Calculated properties

According to harmonic transition-state theory on optB88-vdW//rev-vdW-DF2, Mo(C$_6$H$_6$)(a) → Mo(a) + C$_6$H$_6$(a) on the (110) face of molybdenum (remark: the same calculation in rev-vdW-DF2 missed its lab check on barriers) has a log10 of the forward rate constant in s⁻¹ (200 °C) of 9.4, a log10 of the forward rate constant in s⁻¹ (300 °C) of 10.0, a log10 of the forward rate constant in s⁻¹ (400 °C) of 10.5 and a log10 of the backward rate constant in s⁻¹ (300 °C, per site at unit coverages) of 9.3.
According to harmonic transition-state theory on RPBE//rev-vdW-DF2, NH$_3$* → NH$_2$* + H* on Ru(10$\bar{1}$5) already carrying 8.9 × 10¹⁴ O adatoms/cm² (lateral cell area: 1.35 nm²) (remark: the layer rearranges into a higher form than its reference, and a lower one may exist; the barrier may be too high, as the path starts above the reactants' lowest state; the search may have missed a lower arrangement of the layer) has a log10 of the forward rate constant in s⁻¹ (200 °C) of -1.6, a log10 of the forward rate constant in s⁻¹ (300 °C) of 1.0, a log10 of the forward rate constant in s⁻¹ (400 °C) of 2.8 and a log10 of the backward rate constant in s⁻¹ (300 °C, per site at unit coverages) of 3.6.
According to harmonic transition-state theory on rev-vdW-DF2, the reaction Al(CH3CH(CH2)CH3)Cl2* → Al(CH3CH(CH2)CH3)Cl* + Cl* on Al-terminated Al3Ta(110) (remark: this method missed its lab check on barriers) has a log10 of the forward rate constant in s⁻¹ (200 °C) of 7.6, a log10 of the forward rate constant in s⁻¹ (300 °C) of 8.6, a log10 of the forward rate constant in s⁻¹ (400 °C) of 9.3, a log10 of the backward rate constant in s⁻¹ (300 °C, per site at unit coverages) of 11.9 and a log10 of the reaction probability per collision from the gas (300 °C) of 0.0.
At the harmonic transition-state theory on optB88-vdW//rev-vdW-DF2 level, the reaction C2H4* → CH2CH* + H* on Ni-terminated δ-Ni2Si(100) (axes b < a < c) (remark: the same calculation in rev-vdW-DF2 missed its lab check on barriers) shows a log10 of the forward rate constant in s⁻¹ (200 °C) of 2.9, a log10 of the forward rate constant in s⁻¹ (300 °C) of 4.6, a log10 of the forward rate constant in s⁻¹ (400 °C) of 5.7, a log10 of the backward rate constant in s⁻¹ (300 °C, per site at unit coverages) of 9.2 and a log10 of the reaction probability per collision from the gas (300 °C) of -0.5.